DFT results

- BaPbZr₂O₆ (R3): r²SCAN harmonic average of the effective mass of holes over crystal directions 1.342 m0, excess enthalpy over a mechanical mixture of R3̄ PbZrO₃ and R3̄ BaZrO₃ 0.514 meV/atom